First-principles data

formula & case & theory & remark & result \\
\hline
SiH$_3$SiH$_2$SiH$_2$ on Ni/Si-terminated NiSi(111) with 1.7 preadsorbed CH$_2$CHCH$_2$ per nm² & slab cell with a surface area of 1.16 nm² & rev-vdW-DF2 & this method missed its lab check on clean surfaces & formation energy (against SiH4(g) and H2(g)) -1.10 eV; change in adsorption energy from the clean surface (positive if weaker) -0.04 eV \\
*RhCl(CO)$_2$ → *RhCl(CO) + *CO on RhAl(110) (Al/Rh-terminated, Rh precoverage 15.8 nm⁻²) & slab cell with a surface area of 1.01 nm² & harmonic transition-state theory on r2SCAN+rVV10//rev-vdW-DF2 & the same calculation in rev-vdW-DF2 missed its lab check on clean surfaces' barriers; the surface itself rearranges; may be too fast, as any rise to the separated fragments isn't counted & log10 of the forward rate constant in s⁻¹ (200 °C) 10.6; log10 of the forward rate constant in s⁻¹ (300 °C) 11.0; log10 of the forward rate constant in s⁻¹ (400 °C) 11.3; log10 of the reaction probability per collision from the gas (300 °C) 0.0 \\